restructured amorphous Si3N4 with fluorine and NH, one impact of a neutral 25 eV Cl atom, normal-incidence trajectory, lateral offset 1.77 Å from H (0.7 Å above top) and 1.30 Å from N (at top), T = 0 K by r²SCAN molecular dynamics (remark: one trajectory, not a mean; a learned potential made the glass) => greatest recoil energy of any of the slab's N atoms 3.69 eV, greatest recoil energy of any of the slab's F atoms 1.08 eV, greatest recoil energy of any of the slab's H atoms 0.92 eV